BaMgAu₂In₂ [P-3m1, no. 164]
functional: DFT-LDA
remark: without LO-TO splitting
highest zone-center phonon frequency: 202 cm⁻¹

Rb₂NaP [P6₃/mmc, no. 194], (0001) plane strained biaxially by +1.5%
functional: GGA-PBEsol
remark: without LO-TO splitting
highest zone-center phonon frequency: 168 cm⁻¹

IrRh2Al3 [P4/mmm]
functional: HSE
remark: without LO-TO splitting
highest zone-center phonon frequency: 435 cm⁻¹

NaInGeO₄ [I-4, no. 82]
functional: GGA-PBEsol
remark: without LO-TO splitting
highest zone-center phonon frequency: 772 cm⁻¹

Li₂CdSnTe₃Se [Cm, no. 8]
functional: PET-MAD-S 1.6 (machine-learned potential)
remark: without LO-TO splitting
highest zone-center phonon frequency: 351 cm⁻¹

Ra₂ZnF₆ [P-3m1, no. 164]
functional: r2SCAN+D3(BJ)-ATM
remark: without LO-TO splitting
highest zone-center phonon frequency: 438 cm⁻¹

NbV₂MoB₄ [Amm2, no. 38]
functional: PET-MAD-S 1.6 (machine-learned potential)
remark: without LO-TO splitting
highest zone-center phonon frequency: 708 cm⁻¹

NaLiSe [P4/nmm, no. 129]
functional: DFT-LDA
remark: without LO-TO splitting
highest zone-center phonon frequency: 419 cm⁻¹

Sn₄S₂SeTe [Cm, no. 8]
functional: GGA-PBEsol
remark: without LO-TO splitting
highest zone-center phonon frequency: 191 cm⁻¹

CaSn₂Sb [P4/mmm, no. 123]
functional: SOGGA
remark: without LO-TO splitting
highest zone-center phonon frequency: 189 cm⁻¹

Be₃ZnSe₄ [Amm2, no. 38]
functional: r²SCAN
remark: without LO-TO splitting
highest zone-center phonon frequency: 557 cm⁻¹

Tl2SCl4IBr [I4mm]
functional: MACE-MPA-0 (machine-learned potential)
remark: without LO-TO splitting
highest zone-center phonon frequency: 271 cm⁻¹

yuanjiangite (AuSn), under uniaxial strain of +3% in the [1-100] direction
functional: GGA-PBEsol
remark: doubtful: the k-mesh, or the interpolation on it, may be too coarse; without LO-TO splitting
highest zone-center phonon frequency: 164 cm⁻¹

TiAgAl₃ [P3m1, no. 156]
functional: GGA-PBEsol
remark: without LO-TO splitting
highest zone-center phonon frequency: 341 cm⁻¹

Cu₂Ga₂Se₃S [C2, no. 5], external pressure of 4 GPa
functional: HSE
remark: without LO-TO splitting
highest zone-center phonon frequency: 361 cm⁻¹

VN₂S₆ [R3, no. 146], (0001) plane strained biaxially by +2.25%
functional: rVV10
remark: without LO-TO splitting
highest zone-center phonon frequency: 676 cm⁻¹

tetragonal SRO [I4/mcm, no. 140], (110) plane strained biaxially by -1%
functional: PET-OMat-S (machine-learned potential)
remark: without LO-TO splitting
highest zone-center phonon frequency: 656 cm⁻¹

BaLuO₆Cl [P312, no. 149]
functional: WC
remark: without LO-TO splitting
highest zone-center phonon frequency: 638 cm⁻¹

NiAg₅ [Cmmm, no. 65], (001) plane strained biaxially by +0.75%
functional: MACE-MPA-0 (machine-learned potential)
remark: without LO-TO splitting
highest zone-center phonon frequency: 161 cm⁻¹

LaHCl₂ [R3m, no. 160]
functional: r2SCAN+D3(BJ)
remark: without LO-TO splitting
highest zone-center phonon frequency: 1090 cm⁻¹

HgZn₃STe₃ [P3m1, no. 156], (10-10) plane strained biaxially by +0.8%
functional: r²SCAN
remark: without LO-TO splitting
highest zone-center phonon frequency: 300 cm⁻¹

HfSn₂O₆ [P-31m, no. 162], [0001] axis strained by +2.4%, remaining dimensions unchanged
functional: r²SCAN
remark: without LO-TO splitting
highest zone-center phonon frequency: 701 cm⁻¹

LaPtSi [I4₁md, no. 109], (001) plane strained biaxially by -1.5%
functional: r²SCAN
remark: without LO-TO splitting
highest zone-center phonon frequency: 330 cm⁻¹

thallium niobate (TlNbO₃) [R3m, no. 160]
functional: WC
remark: without LO-TO splitting
highest zone-center phonon frequency: 573 cm⁻¹